Computed values

| Crystal | Method | Remark | d_NN(Au) at the step foot [Å] | q_B at the foot of the step [e] | Absolute value of the Hirshfeld magnetic moment at the step's foot [Bohr magnetons] |
|---|---|---|---|---|---|
| single Ru atom adsorbed at an A-type, square-microfaceted step of Au(111) | r²SCAN+rVV10 | the adatom is metastable, as it's lower once it enters or rearranges the surface | 2.64 | 0.46 | 2.48 |